First-principles data

At the PBEsol level, the band of the symmetric Si-Cl stretch of Cl bonded to Si (mixed with the skeletal bend at Si bonded to two Cl, O and Si; Si-Si stretch of Si bonded to three Cl and Si; the lower in wavenumber of 2 such; one mode per cell) at the reacting site after the step O-H* + Si2Cl6 → O-Si(SiCl3)Cl2* + HCl (SiCl3 = trichlorosilyl) on amorphous SiO2 with 4.1 OH per nm² (1.5 nm² cell) (remark: one small patch, and a learned potential made the glass; the product may have lower forms) shows an average length of the bonds undergoing the stretching vibration of 2.045 Å.